Simulation summary

[CCSD(T)//ωB97X-D3(BJ)] dissociative electron attachment to gas-phase Y(NH2)3 producing Y(NH2)2⁻ and NH2 (remark: not checked against measurements): thermodynamic threshold (T = 0 K) = 3.25 eV
[PBE0-D3(BJ)//ωB97X-D3(BJ)] gas-phase dissociative electron attachment e⁻ + Si(allyl)Cl3 → Si(allyl)Cl2 + Cl⁻ (remark: not checked against measurements): thermodynamic threshold (T = 0 K) = 1.14 eV